Calculated properties

LC-ωPBE-D3(BJ)/SMD//B3LYP-D4 gives the aqueous cleavage of the Si-C bond of Si(OH)3-CH3 (a cluster model of a low-k organosilicate) by acid hydrolysis with H3O⁺ (6 further explicit waters, etchant at 1 mol/L, dissociative path) (remark: this method missed its lab check; probably too high, as the hydronium must stay beside the bond) a maximum Gibbs energy rise from the reactants or any minimum to a later transition state at 25 °C of 175.7 kJ/mol and a log10 of the Eyring rate constant per bond (s⁻¹) at 25 °C and 1 M etchant of -18.0.
LC-ωPBE-D3(BJ)/SMD//B3LYP-D4 predicts that the oxidation of the Ge–Si bond in the SiGe cluster model GeH(SiH3)(OH)-SiH3 by ClO⁻ in water (stepwise oxidation mechanism, 3 additional explicit waters, etchant concentration 1 mol/L) (remark: this method missed its lab check; only the oxidant's O transfer was searched, and its Cl transfer may be much faster; ωB97M-V's barriers for Ge and SiGe are far above those from measured etch rates) has a maximum Gibbs energy rise from the reactants or any minimum to a later transition state at 25 °C of 66.3 kJ/mol and a log10 of the Eyring rate constant per bond (s⁻¹) at 25 °C and 1 M etchant of 1.2.
r²SCAN-D4/SMD//B3LYP-D4 predicts that Si–O bond cleavage in Si(OSiH3)(OH)F-OSiH3 (SiO2 cluster model) by HF with HCl in aqueous solution (microsolvated by 3 additional H2O, c(preassociated etchant) = 1 mol/L, associative path) (remark: this method missed its lab check) has a maximum Gibbs energy rise from the reactants or any minimum to a later transition state at 25 °C of 48.4 kJ/mol and a log10 of the pseudo-first-order Eyring rate constant per bond in s⁻¹ at 25 °C and 1 mol/L preassociated etchant of 4.3.
ωB97M-V/C-PCM//B3LYP-D4 predicts that H3O⁺-promoted acid hydrolysis of the B–O bond of the B(OH)2–OSi(OH)3 cluster in water (model of borosilicate glass) (1 M etchant, 4 more waters treated explicitly, associative channel) (remark: this method missed its lab check; probably too high, as the hydronium must stay beside the bond) has a maximum Gibbs energy rise from the reactants or any minimum to a later transition state at 25 °C of 71.4 kJ/mol and a log10 of the Eyring rate constant per bond (s⁻¹) at 25 °C and 1 M etchant of 0.3.
ωB97M-V/SMD//B3LYP-D4 gives SiGe oxide etching by HF2⁻(aq) (cluster Ge(OH)3-OSiH3, Ge-O bond broken) (1 M etchant, 4 more waters treated explicitly, associative channel) (remark: this method missed its lab check) a maximum Gibbs energy rise from the reactants or any minimum to a later transition state at 25 °C of 35.9 kJ/mol, a log10 of the Eyring rate constant per bond (s⁻¹) at 25 °C and 1 M etchant of 6.5 and a base-10 logarithm of the second-order rate constant per bond in L/(mol·s) from the Eyring equation at 25 °C and infinite dilution of 6.5.
ωB97M-V/C-PCM//B3LYP-D4 gives the aqueous oxidation of the Ge-Si bond of Ge(OH)2-Si on an edge of a ten-atom cage cut from silicon and capped with H, as on a (100) face, with Si elsewhere (a cluster model of SiGe) by peracetic acid (stepwise oxidation mechanism, 3 additional explicit waters, etchant concentration 1 mol/L) (remark: this method missed its lab check; ωB97M-V's barriers for Ge and SiGe are far above those from measured etch rates) a maximum Gibbs energy rise from the reactants or any minimum to a later transition state at 25 °C of 104.7 kJ/mol and a log10 of the Eyring rate constant per bond (s⁻¹) at 25 °C and 1 M etchant of -5.5.
r²SCAN-D4/SMD//B3LYP-D4 predicts that Si-N scission by HO2⁻(aq) (no O-O scission in the anion, SiCN modeled as the cluster Si(CH3)3-NHSiH3) (microsolvated by 3 extra waters, 1 mol/L etchant, associative route, not the most favorable path found) (remark: this method missed its lab check; ωB97M-V's Si-N barriers are far below those from measured etch rates) has a maximum Gibbs energy rise from the reactants or any minimum to a later transition state at 25 °C of 92.2 kJ/mol.
r²SCAN-D4/SMD//B3LYP-D4 predicts that aqueous Ge–N bond cleavage by H2O2 (O–O bond intact) in the GeF3-NHGe(OH)3 cluster model of an oxidized germanium nitride surface (microsolvated by 3 extra waters, 1 mol/L etchant, associative route, not the most favorable path found) (remark: this method missed its lab check; rough, as a constrained structure stands in for a saddle) has a maximum Gibbs energy rise from the reactants or any minimum to a later transition state at 25 °C of 49.5 kJ/mol.
LC-ωPBE-D3(BJ)/SMD//B3LYP-D4 predicts that the cleavage of the Si–Si bond in the Si cluster model SiH2(SiH3)-SiH3 by HF in water (microsolvated by 4 extra waters, 1 mol/L etchant, associative route, not the most favorable path found) (remark: this method missed its lab check) has a maximum Gibbs energy rise from the reactants or any minimum to a later transition state at 25 °C of 123.9 kJ/mol.
LC-ωPBE-D3(BJ)/SMD//B3LYP-D4 predicts that the aqueous cleavage of the Si-Si bond of SiF-Si at a corner of a ten-atom cage cut from silicon and capped with H, as on a (111) face (a cluster model of silicon) by water (helped by H3PO4) (microsolvated by 3 extra waters, 1 mol/L etchant, associative route, not the most favorable path found) (remark: this method missed its lab check; rough, as a constrained structure stands in for a saddle) has a maximum Gibbs energy rise from the reactants or any minimum to a later transition state at 25 °C of 126.8 kJ/mol.
DLPNO-CCSD(T)/CBS//B3LYP-D4 plus ωB97M-V/SMD solvation predicts that Si–H bond scission by F⁻(aq) in the silicon model cluster Si(SiH3)3–H (1 M etchant, 4 more waters treated explicitly, associative channel) (remark: this method missed its lab check) has a maximum Gibbs energy rise from the reactants or any minimum to a later transition state at 25 °C of 131.4 kJ/mol and a log10 of the Eyring rate constant per bond (s⁻¹) at 25 °C and 1 M etchant of -10.2.
ωB97M-V/SMD//B3LYP-D4 predicts that the aqueous CH3C(O)OOH oxidation of Si-C in Si(OSiH3)2(OH)-CH3, a cluster model for low-k organosilicate glass (stepwise oxidation mechanism, 3 additional explicit waters, etchant concentration 1 mol/L) (remark: this method missed its lab check; probably too high, as this functional overestimates saddles with a long O-O bond) has a maximum Gibbs energy rise from the reactants or any minimum to a later transition state at 25 °C of 160.1 kJ/mol, a log10 of the Eyring rate constant per bond (s⁻¹) at 25 °C and 1 M etchant of -15.3 and a base-10 logarithm of the second-order rate constant per bond in L/(mol·s) from the Eyring equation at 25 °C and infinite dilution of -15.3.
r²SCAN-D4/SMD//B3LYP-D4 gives the Y-O bond-breaking step in wet etching of Y2O3 (modeled by the YCl2(H2O)-OY(OH)2(H2O) cluster) by liquid water (model with 3 extra explicit waters, bond hydrolysis in pure water) (remark: this method missed its lab check; the metal has fewer neighbors than in many solids, so may react far more easily than its film; the metal may hold too few waters; ωB97M-V's barriers on metals are below measured ones; forms with a further bridge, which can be much lower, were left out) a maximum Gibbs energy rise from the reactants or any minimum to a later transition state at 25 °C of 49.2 kJ/mol and a log10 of the Eyring rate constant per bond (s⁻¹) in pure water at 25 °C of 4.2.
ωB97M-V/SMD//B3LYP-D4 gives the cleavage of the Si-N bond in Si(NH2)(OH)2-NHSiH3 (Si3N4 cluster model) by aqueous HF in the presence of HCl (microsolvated by 3 additional H2O, c(preassociated etchant) = 1 mol/L, associative path) (remark: this method missed its lab check; probably overstates the barrier, as another protonated group would leave first; rough, as its top isn't a saddle; ωB97M-V's Si-N barriers are far below those from measured etch rates) a maximum Gibbs energy rise from the reactants or any minimum to a later transition state at 25 °C of 24.7 kJ/mol and a log10 of the pseudo-first-order Eyring rate constant per bond in s⁻¹ at 25 °C and 1 mol/L preassociated etchant of 8.5.
LC-ωPBE-D3(BJ)/SMD//B3LYP-D4 gives the aqueous cleavage of the Si-Si bond of SiH3-SiH3 (a cluster model of silicon) by OH⁻ (4 further explicit waters, etchant at 1 mol/L, associative path) (remark: this method missed its lab check) a maximum Gibbs energy rise from the reactants or any minimum to a later transition state at 25 °C of 60.8 kJ/mol and a log10 of the Eyring rate constant per bond (s⁻¹) at 25 °C and 1 M etchant of 2.1.
r²SCAN-D4/SMD//B3LYP-D4 predicts that the Si-Si bond of SiH(OH)-Si on an edge of an H-terminated ten-atom silicon cluster (a (100) surface model), oxidized by H2O2 in the presence of F⁻ in water (stepwise oxidation mechanism, with 3 additional explicit waters, etchant as a preformed complex at 1 M) (remark: this method missed its lab check) has a maximum Gibbs energy rise from the reactants or any minimum to a later transition state at 25 °C of 50.2 kJ/mol and a log10 of the pseudo-first-order Eyring rate constant per bond in s⁻¹ at 25 °C and 1 mol/L preassociated etchant of 4.0.
ωB97M-V/SMD//B3LYP-D4 gives the aqueous Si(OH)3-N(CH3)SiH3 + HF + H3O⁺ reaction (Si–N cleavage, SiCN cluster model) (microsolvated by 3 additional H2O, c(preassociated etchant) = 1 mol/L, associative path) (remark: this method missed its lab check; ωB97M-V's Si-N barriers are far below those from measured etch rates) a maximum Gibbs energy rise from the reactants or any minimum to a later transition state at 25 °C of 22.6 kJ/mol and a log10 of the pseudo-first-order Eyring rate constant per bond in s⁻¹ at 25 °C and 1 mol/L preassociated etchant of 8.8.
r²SCAN-D4/SMD//B3LYP-D4 gives the OH⁻/N(CH3)4⁺ etching of the Ge-H bond of the GeH(SiH3)2-H cluster (model for SiGe) in water (3 extra explicit H2O, [preassociated etchant] = 1 M, direct route, no adduct) (remark: this method missed its lab check; rough, as its top isn't a saddle; ωB97M-V's barriers for Ge and SiGe are far above those from measured etch rates) a maximum Gibbs energy rise from the reactants or any minimum to a later transition state at 25 °C of 133.1 kJ/mol and a log10 of the pseudo-first-order Eyring rate constant per bond in s⁻¹ at 25 °C and 1 mol/L preassociated etchant of -10.5.
ωB97M-V/SMD//B3LYP-D4 predicts that the aqueous reaction Si(NH2)3-NH2 + F⁻ (Si–N cleavage, SiN_x cluster model) (no further explicit solvent waters, etchant at 1 M, associative pathway) (remark: this method missed its lab check; with so few waters the barrier may be far off; ωB97M-V's Si-N barriers are far below those from measured etch rates) has a maximum Gibbs energy rise from the reactants or any minimum to a later transition state at 25 °C of 103.7 kJ/mol, a log10 of the Eyring rate constant per bond (s⁻¹) at 25 °C and 1 M etchant of -5.4 and a base-10 logarithm of the second-order rate constant per bond in L/(mol·s) from the Eyring equation at 25 °C and infinite dilution of -5.4.
ωB97M-V/SMD//B3LYP-D4 predicts that the oxidation of the Si–H bond in the silicon cluster model SiH(SiH3)2–H by aqueous H2O2 (stepwise oxidation mechanism, 6 additional explicit waters, etchant concentration 1 mol/L) (remark: this method missed its lab check) has a maximum Gibbs energy rise from the reactants or any minimum to a later transition state at 25 °C of 145.4 kJ/mol, a log10 of the Eyring rate constant per bond (s⁻¹) at 25 °C and 1 M etchant of -12.7 and a base-10 logarithm of the second-order rate constant per bond in L/(mol·s) from the Eyring equation at 25 °C and infinite dilution of -12.7.
ωB97M-V/SMD//B3LYP-D4 gives the aqueous Si(GeH3)(OH)2-GeH3 + HF reaction (Si–Ge cleavage, SiGe cluster model) (1 M etchant, 6 more waters treated explicitly, associative channel) (remark: this method missed its lab check; ωB97M-V's barriers for Ge and SiGe are far above those from measured etch rates) a maximum Gibbs energy rise from the reactants or any minimum to a later transition state at 25 °C of 54.5 kJ/mol, a log10 of the Eyring rate constant per bond (s⁻¹) at 25 °C and 1 M etchant of 3.2 and a base-10 logarithm of the second-order rate constant per bond in L/(mol·s) from the Eyring equation at 25 °C and infinite dilution of 3.2.
ωB97M-V/C-PCM//B3LYP-D4 predicts that the aqueous ScCl2(H2O)-NHSc(OH)2(H2O) + H3PO4 reaction (Sc–N cleavage, ScN cluster model) (alternative path (not the lowest found) with the incoming ligand adding to the metal first, 3 extra explicit waters, 1 M etchant) (remark: this method missed its lab check; the metal has fewer neighbors than in many solids, so may react far more easily than its film; the metal may hold too few waters; ωB97M-V's barriers on metals are below measured ones; forms with a further bridge, which can be much lower, were left out) has a maximum Gibbs energy rise from the reactants or any minimum to a later transition state at 25 °C of 79.4 kJ/mol.
LC-ωPBE-D3(BJ)/SMD//B3LYP-D4 gives the aqueous cleavage of the Si-C bond of SiH-CH2 at a corner of the cage Si4(CH2)6, whose other corners bear H (a cluster model of SiC) by water (pure water, 3 explicit water molecules added, direct adduct-free alternative to the lowest pathway identified) (remark: this method missed its lab check) a maximum Gibbs energy rise from the reactants or any minimum to a later transition state at 25 °C of 236.4 kJ/mol.
LC-ωPBE-D3(BJ)/SMD//B3LYP-D4 gives the aqueous SiH3-GeH3 + HF + H3O⁺ reaction (Si–Ge cleavage, SiGe cluster model) (associative route in 1 M pre-associated etchant with 3 extra explicit solvent waters, an alternative to the lowest-lying route located) (remark: this method missed its lab check; ωB97M-V's barriers for Ge and SiGe are far above those from measured etch rates) a maximum Gibbs energy rise from the reactants or any minimum to a later transition state at 25 °C of 144.0 kJ/mol.